First-principles data

Formula & Case & Method & Remark & Result \\
\hline
amorphous In-Ga-Zn-O (In:Ga:Zn = 1:3:6) & Zn atom (bonded to 4 O; 3.32 Å from the defect) at an O vacancy holding one H (charge +1; as H on metal; the missing O was bonded to 1 Ga and 2 Zn; nearest metals Zn at 1.8 Å, Ga at 1.8 Å, Ga at 2.8 Å, Zn at 2.9 Å and Zn at 3.4 Å) & HSE06 on r²SCAN geometries & such values missed their lab check; a learned potential made the glass & ⁶⁷Zn quadrupolar coupling constant C_Q 18.4 MHz \\
amorphous In-Ga-Zn-O (In:Ga:Zn = 5:1:6) & O atom (bonded to 3 In and 1 Zn; 2.82 Å from the defect) at an O vacancy holding two H (charge 0; as two H on metals; the missing O was bonded to 4 Zn; nearest metals Zn at 1.9 Å, Zn at 1.9 Å, Zn at 1.9 Å, Zn at 2.2 Å and Ga at 3.5 Å) & r2SCAN meta-GGA & such values missed their lab check; a learned potential made the glass & ¹⁷O quadrupole coupling constant (C_Q) -1.79 MHz; asymmetry η$_{Q}$ of the quadrupole coupling tensor 0.84 \\
OH⁻/N(CH$_{3}$)$_{4}$⁺ etching of the Ge-H bond of GeH$_{3}$-H in water & 3 further explicit waters, etchant at 1 mol/L, its parts already together, associative path & ωB97M-V/SMD//B3LYP-D4 & this method missed its lab check & Gibbs free energy of the reactant complex relative to the separated reactants at 25 °C 19.4 kJ mol⁻¹; ΔG of the first intermediate (adduct) vs. separated reactants at 25 °C 96.9 kJ mol⁻¹; ΔG of the second intermediate vs. separated reactants (bond broken, new group bound to the center, 25 °C) 97.9 kJ mol⁻¹; ΔG of the product complex vs. separated reactants (25 °C) 12.8 kJ mol⁻¹ \\
W(110) with no preadsorbed species & band of the C-O stretch of O bonded to C and W (mixed with the antisymmetric deformation of CH3 bonded to C; the higher in wavenumber of 2 such; one mode per cell) at the reacting site after the step Ru(dmbd)(CO)3 → Ru(dmbd)(CO)2* + CO* (dmbd = 2,3-dimethylbutadiene), 1.1 nm² cell & r²SCAN+rVV10 & the product may have lower forms & average length of the stretching bonds 1.252 Å; Cartesian interatomic force constant along the bond 47.4 eV/Å²; share of the assigned vibration in the band 58 % \\